Formula	Case	Functional	Remark	min(apc, bpc, cpc) [angstrom]	Intermediate pseudo-cubic cell parameter [angstrom]	Pseudocubic long-axis length [angstrom]
monoclinic (P21/c) Hf0.5Zr0.5O2 with Gd on 12.5% and Ti on 6.25% of cation sites and compensating vacancies on 3.12% of O sites	zero stress, one Hf13Zr13Gd4Ti2O62 special quasirandom structure (SQS)	DFT (r2SCAN)	not checked against measurements	5.185	5.236	5.315
Te-doped monoclinic HfO2 (P21/c) with 3.12% of cation sites substituted	zero stress, one Hf31TeO64 special quasirandom structure (SQS)	r²SCAN+rVV10	not checked against measurements	5.103	5.185	5.281
Ga,Ta co-doped antipolar orthorhombic Pbca Hf0.5Zr0.5O2 with 12.5% Ga and 12.5% Ta on the cation sites	zero stress, one Hf12Zr12Ga4Ta4O64 special quasirandom structure (SQS)	DFT (r2SCAN)	not checked against measurements	4.975	5.043	5.196
tetragonal (P42/nmc) HfO2 with Gd on 6.25% of the cation sites and compensating vacancies on 1.56% of the O sites	clamped to the polar phase's (111) plane at +3% biaxial strain, in its own lowest orientation, one quasi-random Hf30Gd2O63 cell	r²SCAN+rVV10	not checked against measurements; the tetragonal cell is distorted, and is tetragonal only on average	5.120	5.122	5.236
tetragonal (P42/nmc) ZrO2 with Al on 12.5% of the cation sites and compensating vacancies on 3.12% of the O sites, with the dopants filling adjacent cation planes in turn, normal to the polar phase's a axis	supercell of Zr28Al4O62, σij = 0 for all components	DFT (r2SCAN)	not checked against measurements; the tetragonal cell is distorted, and is tetragonal only on average	5.066	5.084	5.203
Al-doped, O-deficient tetragonal ZrO2 (P42/nmc) with Al on 6.25% of cation sites and compensating vacancies on 1.56% of O sites	polar-phase (111) in-plane lattice, ε∥ = +3%, this phase in its lowest-energy epitaxial orientation, single quasirandom Zr30Al2O63 supercell	DFT-PBEsol	not checked against measurements; the tetragonal cell is distorted, and is tetragonal only on average	5.101	5.112	5.229
Gd-doped, O-deficient tetragonal ZrO2 (P42/nmc) with Gd on 6.25% of cation sites and compensating vacancies on 1.56% of O sites	polar-phase (111) in-plane lattice, ε∥ = +2%, this phase in its lowest-energy epitaxial orientation, single quasirandom Zr30Gd2O63 supercell	DFT (LDA)	not checked against measurements; the tetragonal cell is distorted, and is tetragonal only on average	5.096	5.103	5.158
Mg-doped, O-deficient tetragonal HfO2 (P42/nmc) with Mg on 3.12% of cation sites and compensating vacancies on 1.56% of O sites	polar-phase (001) in-plane lattice, ε∥ = -2%, this phase in its lowest-energy epitaxial orientation, single quasirandom Hf31MgO63 supercell	DFT (LDA)	not checked against measurements	4.876	5.070	5.124
Ca-doped monoclinic Hf0.25Zr0.75O2 (P21/c) with Ca on 3.12% of cation sites and charge-compensating vacancies on 1.56% of O sites	zero stress, one Zr24Hf7CaO63 special quasirandom structure (SQS)	DFT (LDA)	not checked against measurements	5.088	5.174	5.248
tetragonal (P42/nmc) HfO2 with Dy on 18.8% of the cation sites and compensating vacancies on 4.69% of the O sites	stress-free, one quasi-random Hf26Dy6O61 cell	r²SCAN+rVV10	not checked against measurements; the tetragonal cell is distorted, and is tetragonal only on average; nearer to cubic than to tetragonal	5.111	5.120	5.143
tetragonal (P42/nmc) Hf0.5Zr0.5O2 with Gd on 6.25% of the cation sites and compensating vacancies on 1.56% of the O sites	clamped to the polar phase's (111) plane at +1% biaxial strain, in its own lowest orientation, one quasi-random Hf15Zr15Gd2O63 cell	DFT (LDA)	not checked against measurements; the tetragonal cell is distorted, and is tetragonal only on average	5.064	5.070	5.138
HfO2:La,Sc (antipolar Pbca, La = 6.25% of cations, Sc = 6.25% of cations, compensating V_O = 3.12% of O sites)	zero stress, one Hf28La2Sc2O62 special quasirandom structure (SQS)	DFT (LDA)	not checked against measurements	4.966	5.051	5.195
Zr-doped monoclinic HfO2 (P21/c) with 25% of cation sites substituted	zero stress, one Hf24Zr8O64 special quasirandom structure (SQS)	DFT-PBEsol	-	5.107	5.182	5.280
tetragonal (P42/nmc) ZrO2 doped with 6.25 at.% Ti (cation basis)	polar-phase (111) in-plane lattice, ε∥ = -3%, this phase in its lowest-energy epitaxial orientation, single quasirandom Zr30Ti2O64 supercell	DFT-PBEsol	not checked against measurements; the tetragonal cell is distorted, and is tetragonal only on average	5.083	5.093	5.294
Ti-doped monoclinic Hf0.5Zr0.5O2 (P21/c) with 6.25% of cation sites substituted	polar-phase (001) in-plane lattice, ε∥ = +2%, this phase in its lowest-energy epitaxial orientation, single quasirandom Hf15Zr15Ti2O64 supercell	r²SCAN+rVV10	not checked against measurements	5.116	5.119	5.348
monoclinic HfO2 of space group P21/c doped with Sc at a 12.5% cation-site fraction and F at a 6.25% anion-site fraction	zero stress, one Hf28Sc4O60F4 special quasirandom structure (SQS)	hybrid DFT (HSE06)	not checked against measurements	5.137	5.162	5.306
Sc-Ta co-doped m-Hf0.5Zr0.5O2 (P21/c), 3.12 cat% Sc and 3.12 cat% Ta	zero stress, one Hf15Zr15ScTaO64 special quasirandom structure (SQS)	DFT (r2SCAN)	not checked against measurements	5.127	5.196	5.306
tetragonal (P42/nmc) Hf0.5Zr0.5O2 with Lu on 6.25% of the cation sites and compensating vacancies on 1.56% of the O sites	clamped to the polar phase's (111) plane at 0% biaxial strain, in its own lowest orientation, one quasi-random Hf15Zr15Lu2O63 cell	DFT (LDA)	not checked against measurements	5.025	5.037	5.108
monoclinic (P21/c) ZrO2 with Lu on 12.5% of the cation sites and compensating vacancies on 3.12% of the O sites	stress-free, one quasi-random Zr28Lu4O62 cell	DFT (LDA)	not checked against measurements	5.121	5.190	5.248
monoclinic (P21/c) HfO2 with Ca on 3.12% of the cation sites and compensating vacancies on 1.56% of the O sites	clamped to the polar phase's (001) plane at -3% biaxial strain, in its own lowest orientation, one quasi-random Hf31CaO63 cell	DFT (r2SCAN)	not checked against measurements	4.883	5.093	5.419
Si-doped monoclinic ZrO2 (P21/c) with 6.25% of cation sites substituted	polar-phase (111) in-plane lattice, ε∥ = -2%, this phase in its lowest-energy epitaxial orientation, single quasirandom Zr30Si2O64 supercell	r²SCAN+rVV10	not checked against measurements; the monoclinic phase is strongly distorted	5.033	5.193	5.374
Mg-doped, O-deficient tetragonal Hf0.5Zr0.5O2 (P42/nmc) with Mg on 3.12% of cation sites and compensating vacancies on 1.56% of O sites	polar-phase (111) in-plane lattice, ε∥ = +2%, this phase in its lowest-energy epitaxial orientation, single quasirandom Zr16Hf15MgO63 supercell	DFT-PBEsol	not checked against measurements; the tetragonal cell is distorted, and is tetragonal only on average	5.070	5.108	5.196
Ti-doped monoclinic ZrO2 (P21/c) with 3.12% of cation sites substituted	zero stress, one Zr31TiO64 special quasirandom structure (SQS)	DFT (LDA)	not checked against measurements	5.075	5.172	5.234
tetragonal P42/nmc HfO2 with Al and Nb substituting 3.12% and 3.12% of the cations, respectively	zero stress, one Hf30AlNbO64 special quasirandom structure (SQS)	DFT (LDA)	not checked against measurements	4.994	4.997	5.105
antipolar orthorhombic (Pbca) HfO2 with Al on 6.25% of the cation sites and compensating vacancies on 1.56% of the O sites	clamped to the polar phase's (001) plane at -1% biaxial strain, in its own lowest orientation, one quasi-random Hf30Al2O63 cell	DFT-PBEsol	not checked against measurements	4.948	5.043	5.167
antipolar orthorhombic (Pbca) HfO2 with Al on 12.5% of the cation sites and compensating vacancies on 3.12% of the O sites, with the dopants filling adjacent cation planes in turn, normal to the polar phase's b axis	supercell of Hf28Al4O62, σij = 0 for all components	r²SCAN+rVV10	not checked against measurements	4.937	5.016	5.185
Ge-doped monoclinic ZrO2 (P21/c) with 6.25% of cation sites substituted	polar-phase (001) in-plane lattice, ε∥ = -3%, this phase in its lowest-energy epitaxial orientation, single quasirandom Zr30Ge2O64 supercell	DFT (r2SCAN)	not checked against measurements	4.901	5.159	5.441
P42/nmc tetragonal HfO2:(Ta,N), Ta on 12.5% of cation sites, N on 6.25% of anion sites	zero stress, one Hf28Ta4O60N4 special quasirandom structure (SQS)	DFT (r2SCAN)	not checked against measurements; the tetragonal cell is distorted, and is tetragonal only on average	5.069	5.071	5.230
monoclinic (P21/c) HfO2	clamped to the polar phase's (011) plane at -1% biaxial strain, in its own lowest orientation	DFT-PBEsol	not checked against measurements	5.097	5.176	5.374
Sb-doped, O-deficient tetragonal ZrO2 (P42/nmc) with Sb on 6.25% of cation sites and compensating vacancies on 1.56% of O sites	zero stress, one Zr30Sb2O63 special quasirandom structure (SQS)	DFT-PBEsol	not checked against measurements	5.087	5.097	5.204
antipolar orthorhombic (Pbca) ZrO2 with Y on 6.25% of the cation sites, Ti on 3.12% of the cation sites and compensating vacancies on 1.56% of the O sites	stress-free, one quasi-random Zr29Y2TiO63 cell	DFT-PBEsol	not checked against measurements	5.047	5.073	5.254
monoclinic Hf0.5Zr0.5O2 (P21/c)	polar-phase (001) in-plane lattice, ε∥ = +1%, this phase in its lowest-energy epitaxial orientation, single quasirandom Hf16Zr16O64 supercell	r²SCAN+rVV10	not checked against measurements	5.090	5.220	5.303